Computed values

the PbF2(110)/PbZrO3(100) heterojunction was studied in r2SCAN+rVV10 with HSE06 band edges, where its valence offset (film less substrate) equals -1.61 eV and its conduction offset (film less substrate) equals 0.285 eV.
Within r2SCAN+rVV10 with HSE06 band edges, the MgO2H2(0001)/Ar(111) heterojunction is found to have a valence offset (film less substrate) of 5.34 eV and a conduction offset (film less substrate) of 1.47 eV.
Within r2SCAN+rVV10 with HSE06 band edges, the ZrS2(0001)/cubic ZrO2(111) heterojunction, coincidence cell 2 is found to have a valence offset (film less substrate) of 1.23 eV and a conduction offset (film less substrate) of -2.09 eV.
the Li2ZrF6(10-10)/AlF3(11-20) heterojunction, coincidence cell 3 was studied in r2SCAN+rVV10 with HSE06 band edges, where its valence offset (film less substrate) equals 0.535 eV and its conduction offset (film less substrate) equals -1.23 eV.